Computed values

formula, case, functional, remark, ¹⁷O quadrupolar coupling constant C_Q [MHz]
In-Zn-O in the amorphous phase (In:Zn at. ratio 5:1), "O atom (bonded to 4 In at 2.15 to 2.35 Å), non-defective cell, melt-quench realization 6", LAK on r2SCAN geometries, such values missed their lab check; a learned potential made the glass, -1.72